With HSEsol, we obtain for a (010)-oriented surface of ScBiSe3 (scandium bismuth selenide) (space group P2_1/m) (film 3.9 angstroms in thickness) a computed band gap of 2.50 eV. Calculations on β-Ta2N with rev-vdW-DF2 yield a density of states within about 0.4 eV of the Fermi energy of 0.384 states/eV per atom. With GGA-PBEsol, we obtain for Au2SnBi2 intermetallic (space group P2_1/m) a V/N of 26.0 Å³ per atom. Calculations on a freestanding sheet of ordered MoS0.5Te1.5 (space group Pmn2_1) (1-layer) with LDA (remark: doubtful) yield an electron affinity of 3.89 eV. With PET-OMAD-S (machine-learned potential), we obtain for the (100) surface of BaAu3Ge (space group I4mm) (9.5 Å film) a specific surface energy of 0.67 J/m². With r²SCAN, we obtain for a (11-20)-oriented surface of SrMgAg2Zn2 intermetallic (space group P-3m1) (film 9.0 angstroms in thickness) a specific surface energy of 0.89 J/m². Calculations on the (110) surface of TiVO4 (space group Pmma) (6.6 Å film) with HSE (remark: doubtful) yield an ionisation energy of 5.91 eV. With GGA-PBEsol, we obtain for a neutral Au-on-La antisite in CaLaAuSn (space group F-43m) (32-atom cell, from the pure elements) (remark: doubtful) a ΔE_f of 1.77 eV. With r²SCAN, we obtain for a (001)-oriented surface of Ca2Ir2Al3 intermetallic (space group C2/m) (film 12.8 angstroms in thickness) a mean nearest-neighbour distance of 2.603 Å, a distance between the top and bottom atomic planes of the slab of 11.67 Å and a shortest interatomic contact of 2.410 Å. With HSE, we obtain for Al1 B1 Cu2 S4 (space group I-4) a formation energy from the elements of -0.72 eV per atom. Calculations on Y2Pt4NiGa3 intermetallic (space group C222) with HSE yield a density of states within about 0.4 eV of the Fermi energy of 0.389 states/eV per atom. With vdW-DF2, we obtain for Bi incorporated on the Ti sublattice (next to 6 N) in Al2 C1 N2 Ti5 (space group R-3m) (1 in every 20 substituted) a density of states within about 0.4 eV of the Fermi energy of 0.487 states/eV per atom. With HSE, we obtain for Cd2Hg2ZnSe5 (cadmium mercury zinc selenide) (space group Cm) a formation energy from the elements of -0.59 eV per atom. With HSE06+D3(BJ), we obtain for a freestanding sheet of B1 Se2 Ta2 (space group R-3m) (2-layer) a computed band gap of 0.00 eV. With LAK, we obtain for CsHg2TlTe2Se2 (space group C2) an onset of the high-absorption region (α ≥ 10/μm) of 1.851 eV, a power reflection coefficient at 589 nm of 31.79 %, a n(589 nm) of 3.221, a 589 nm extinction coefficient of 1.034, a n(193 nm) of 1.558 and a 193 nm extinction coefficient of 1.548. With PBEsol+SOC, we obtain for N substituting for S in Ba2Se3S (space group P1) (25% N) a net spin magnetic moment per cell of 0.997 μ_B, a largest on-site spin moment of 0.437 μ_B and a largest orbital moment magnitude on any atom of 0.007 μ_B.